## In3GaN4 (I-42m)
r²SCAN results
density: 6.76 g/cm³
energy above competing phases: 33 meV/atom
cohesive energy: 3.84 eV/atom

## hexagonal Li₃La₃RuPd₂ (P6̄2m, no. 189)
BEEF-vdW results
density: 6.17 g/cm³
states at Fermi level: 0.61 per eV per atom

## Na3Ga3Sb4 (I-43d)
r²SCAN results
density: 5.09 g/cm³
energy above competing phases: 106 meV/atom
cohesive energy: 2.47 eV/atom

## Bi3Mo4As3Te8 (P3)
r²SCAN+rVV10 results
density: 7.08 g/cm³
energy above competing phases: 144 meV/atom
cohesive energy: 3.53 eV/atom

## RbAc5P4Te2 (P-3m1)
r²SCAN results
density: 6.33 g/cm³
energy above competing phases: 29 meV/atom
cohesive energy: 4.77 eV/atom

## orthorhombic V₄₈Ga₁₅BC₁₆ (Fmm2, no. 42)
r²SCAN results
density: 6.47 g/cm³
energy above competing phases: 28 meV/atom
cohesive energy: 5.42 eV/atom
states at Fermi level: 0.56 per eV per atom

## triclinic Ti₈Ge₁₅RuO₄₈ (P1, no. 1)
HSE06 results
density: 4.18 g/cm³

## K6FeW2O12 (C2/m)
r²SCANh results
density: 3.82 g/cm³
energy above competing phases: 11 meV/atom